| Formula | System | Functional | Remark | Result |
|---|---|---|---|---|
| S-doped 2H-MoTe2 (P63/mmc) with 2.08% of Te sites substituted (5.4×10²⁰ cm⁻³) | bulk layered crystal, periodic array of neutral dopants, at the undoped r2SCAN+rVV10 lattice, no spin-orbit coupling | HSE06 on r²SCAN+rVV10 geometries | not checked against measurements | EC,K − E_CBM (undoped host) 0.176 eV; change on doping in the energy of the conduction valley at K relative to the band edge -0.036 eV; depth of the valence valley at K below the valence band edge in the undoped host 0.052 eV; variation with doping of the valence-band valley depth at K below the VB maximum 0.030 eV |
| Se-doped 2H-MoS2 (P63/mmc) with 2.08% of S sites substituted (7.7×10²⁰ cm⁻³) | bulk layered crystal, periodic array of neutral dopants, at the undoped r2SCAN+rVV10 lattice, no spin-orbit coupling | LAK on r²SCAN+rVV10 geometries | not checked against measurements | EC,K − E_CBM (undoped host) 0.039 eV; change on doping in the energy of the conduction valley at K relative to the band edge 0.021 eV |